First-principles data

Crystal	Case	Theory	Remark	Result
near-interface O dangling bond (one Si back-bond) in the SiO2/Si(110) system	5.7 Å into the amorphous SiO2 from interface 1, total charge 0, reaction: O-H + H′2 → O-H′ + HH′	r2SCAN + harmonic transition-state theory	one path at one site in one model; only H's modes are counted; no tunnelling; the same calculation in HSE06 missed its lab check	k_H/k_D for the forward reaction at 125 °C 2.9; k_H/k_D for the forward reaction at 400 °C 2.5; reverse H/D kinetic isotope effect at 125 °C 2.9; reverse H/D kinetic isotope effect at 400 °C 2.5
regular Si-O bond near the interface of SiO2 on the polar faces of Al0.25Ga0.75N	1.6 Å into the amorphous SiO2 from interface 1, the metal face, (0001), of Al0.25Ga0.75N against SiO2, total charge 0, reaction: Si-O + HF → Si-F + H-O	r2SCAN + harmonic transition-state theory	one path at one site in one model; may include a change elsewhere in the stack; only H's modes are counted, with one too many at the saddle; no tunnelling; not checked against measurements	k_H/k_D for the forward reaction at 125 °C 0.6; k_H/k_D for the forward reaction at 400 °C 0.8; reverse H/D kinetic isotope effect at 125 °C 1.4; reverse H/D kinetic isotope effect at 400 °C 1.2
O vacancy near the interface of SiO2 on Si0.75Ge0.25(001) strained to Si	0.9 Å into the Si0.75Ge0.25 from interface 1, total charge 0, reaction: Si-Si + H2O → Si-OH + H-Si	r2SCAN + harmonic transition-state theory	one path at one site in one model; the bonds that change differ from those named; the reactants have a lower arrangement; only H's modes are counted, with one too many at the saddle; no tunnelling; not checked against measurements	k_H/k_D for the forward reaction at 125 °C 1.7; k_H/k_D for the forward reaction at 400 °C 1.3
a Ge dangling bond (backed by two Ge and one O) near the interface of GeO2 on Ge(001)	0.9 Å into the Ge from interface 1, total charge 0, reaction: Ge• + NH3 → Ge-NH2 + H	r2SCAN + harmonic transition-state theory	one path at one site in one model; the bonds that change differ from those named; the released atom ends up bonded, not free; only H's modes are counted; no tunnelling; not checked against measurements	k_H/k_D for the forward reaction at 125 °C 5.3; k_H/k_D for the forward reaction at 400 °C 2.7; reverse H/D kinetic isotope effect at 125 °C 2.1; reverse H/D kinetic isotope effect at 400 °C 1.7